Nd2Cu2Cd [Cmmm]
functional: r²SCAN
electric field gradient V_zz at Cu: 5.49 ×10²¹ V/m²
Cu quadrupolar asymmetry parameter η_Q: 0.13
Cu quadrupolar coupling magnitude: 29.2 MHz
highest Cu NQR frequency: 14.6 MHz
electric field gradient V_zz at Cd: -8.54 ×10²¹ V/m²
Cd quadrupolar asymmetry parameter η_Q: 0.71

Mo2AsP [Imm2]
functional: r²SCAN
electric field gradient V_zz at As: -3.17 ×10²¹ V/m²
As quadrupolar asymmetry parameter η_Q: 0.39
As quadrupolar coupling magnitude: 23.8 MHz
highest As NQR frequency: 12.2 MHz
electric field gradient V_zz at P: 0.95 ×10²¹ V/m²
P quadrupolar asymmetry parameter η_Q: 0.69

Hf6Si2B [P-62m]
functional: r²SCAN
electric field gradient V_zz at Si: 2.05 ×10²¹ V/m²
Si quadrupolar asymmetry parameter η_Q: 0.00
electric field gradient V_zz at B: -0.99 ×10²¹ V/m²
B quadrupolar asymmetry parameter η_Q: 0.00
B quadrupolar coupling magnitude: 0.977 MHz
highest B NQR frequency: 0.488 MHz

TlBe2BO3F2 [R32]
functional: r²SCAN
electric field gradient V_zz at B: 2.62 ×10²¹ V/m²
B quadrupolar asymmetry parameter η_Q: 0.00
B quadrupolar coupling magnitude: 2.57 MHz
highest B NQR frequency: 1.28 MHz
electric field gradient V_zz at O: 5.98 ×10²¹ V/m²
O quadrupolar asymmetry parameter η_Q: 0.60

Sr5Ge2P6 [Pbam]
functional: r2SCAN+rVV10
electric field gradient V_zz at Ge: -4.84 ×10²¹ V/m²
Ge quadrupolar asymmetry parameter η_Q: 0.74
Ge quadrupolar coupling magnitude: 22.9 MHz
highest Ge NQR frequency: 3.65 MHz

W3Se4S2 [P-6m2]
functional: r2SCAN+rVV10
electric field gradient V_zz at S: -5.44 ×10²¹ V/m²
S quadrupolar asymmetry parameter η_Q: 0.00
S quadrupolar coupling magnitude: 9.13 MHz
highest S NQR frequency: 4.57 MHz

UHgBaBr6 [P-31c]
functional: r2SCAN+rVV10
electric field gradient V_zz at Ba: 4.12 ×10²¹ V/m²
Ba quadrupolar asymmetry parameter η_Q: 0.00
Ba quadrupolar coupling magnitude: 23.5 MHz
highest Ba NQR frequency: 11.7 MHz
electric field gradient V_zz at Br: 7.42 ×10²¹ V/m²
Br quadrupolar asymmetry parameter η_Q: 0.59

Cd4CaF10 [I4/mmm]
functional: r²SCAN
electric field gradient V_zz at Ca: -0.21 ×10²¹ V/m²
Ca quadrupolar asymmetry parameter η_Q: 0.00
Ca quadrupolar coupling magnitude: 0.206 MHz
highest Ca NQR frequency: 0.044 MHz

SnAg3Y2 [Fmmm]
functional: r²SCAN
electric field gradient V_zz at Sn: 8.07 ×10²¹ V/m²
Sn quadrupolar asymmetry parameter η_Q: 0.22

Ba2Au7Ga12 [P-3]
functional: r²SCAN
electric field gradient V_zz at Ba: -5.59 ×10²¹ V/m²
Ba quadrupolar asymmetry parameter η_Q: 0.00
Ba quadrupolar coupling magnitude: 31.9 MHz
highest Ba NQR frequency: 16.0 MHz

ZnPd12Mn3 [P4/mmm]
functional: r²SCAN
electric field gradient V_zz at Zn: -0.03 ×10²¹ V/m²

Y4As3Te [Pmmm]
functional: r2SCAN+rVV10
electric field gradient V_zz at Te: -4.82 ×10²¹ V/m²
Te quadrupolar asymmetry parameter η_Q: 0.19